DFT results

We ran r2SCAN on the Al3Mn–a-HfO2 interface (remark: a learned potential made the glass; this method failed a lab check: effective work function on HfO₂) and found that its EWF is 3.391 eV.
When the largely disordered Y3Pd–a-ZrO2 interface, interfacial oxygen 7 nm⁻² is calculated with r2SCAN (remark: a learned potential made the glass; this method failed its lab check), the EWF is 3.529 eV.